LuPb3 (space group Pm-3m); DFT (r2SCAN); 400–700 nm absorption cross section per volume of a sphere in water in the small-particle limit: 13 μm²/μm³; 700–1350 nm absorption cross section per volume of a sphere in water in the small-particle limit: 2.7 μm²/μm³
hexagonal B2Co3Y (space group P6/mmm, #191); DFT (r2SCAN); net magnetic moment μ: 0.0 μB per atom
rhombohedral La2PdPt (space group R-3m, #166); DFT (r2SCAN); interband ε2 at 0.5 eV: 7.6; interband ε2 at 0.75 eV: 2.1; interband ε2 at 1 eV: 12; interband ε2 at 1.25 eV: 25; interband ε2 at 1.5 eV: 36; interband ε2 at 2 eV: 11
tetragonal FeMn2Rh3 (space group P4/mmm, #123); DFT (r2SCAN); stiffness coefficient c11: 300 GPa; stiffness coefficient c12: 145 GPa; stiffness coefficient c13: 138 GPa; stiffness coefficient c33: 285 GPa; stiffness coefficient c44: 101 GPa; stiffness coefficient c66: 103 GPa
Sc4AsPSe2 (space group P2/m); DFT (r2SCAN); stiffness coefficient c11: 170 GPa; stiffness coefficient c12: 46.6 GPa; stiffness coefficient c13: 57.0 GPa; stiffness coefficient c22: 171 GPa; stiffness coefficient c23: 56.9 GPa; stiffness coefficient c33: 153 GPa
cubic AlCoRhTi (space group F-43m, #216); DFT (r2SCAN); number of electrons in occupied 3d states per Ti atom: 2.8; centroid of the occupied Ti 3d PDOS (EF = 0): -2.65 eV; number of electrons in occupied 3d states per Co atom: 7.9; centroid of the occupied Co 3d PDOS (EF = 0): -2.32 eV; number of electrons in occupied 4d states per Rh atom: 8.4; centroid of the occupied Rh 4d PDOS (EF = 0): -3.52 eV
tetragonal Au2ScZr (space group P4/mmm, #123); DFT (r2SCAN); interband ε2 at 3 eV: 7.3; interband ε2 at 5 eV: 8.2
monoclinic CrCs3F6 (space group C2/m, #12); hybrid DFT (HSE06); theoretical Eg: 6.0 eV
orthorhombic CuPtRhTi (space group Pmmm, #47); DFT (r2SCAN); Vzz(Ti): -1.19 ×10²¹ V/m²; EFG asymmetry parameter η at the Ti site: 0.35; abs(CQ) for Ti: 7.13 MHz; highest NQR transition frequency for Ti: 1.51 MHz; Vzz(Rh): -8.50 ×10²¹ V/m²; EFG asymmetry parameter η at the Rh site: 0.60
orthorhombic B2N4Sr3 (space group P2_12_12_1, #19); DFT (r2SCAN); ⟨V_Bader⟩(Sr): 17.9 Å³; ⟨V_Bader⟩(B): 3.4 Å³; ⟨V_Bader⟩(N): 21.5 Å³
monoclinic In4S2Se3 (space group C2/m, #12); r2SCAN+rVV10; compression modulus: 51 GPa
Rb2Co2PaO6 (space group Cm); hybrid DFT (HSE06); theoretical smallest valence-to-conduction band separation at the same k-point: 2.84 eV; theoretical band gap in the presence of spin-orbit coupling: 2.20 eV